{"formula": "ZnIn14TcO24", "sg": "P-1", "xc": "DFT-r2SCAN", "ρ_calc [g/cc]": 6.95, "decomposition energy ΔEd (compound minus competing phases) [meV/atom]": 19, "cohesive energy of the solid [eV atom⁻¹]": 4.54}
{"formula": "tin sesquioxide (Sn2O3)", "sg": "Iba2", "xc": "r2SCAN+rVV10", "net magnetic moment μ [μB per atom]": 0.0}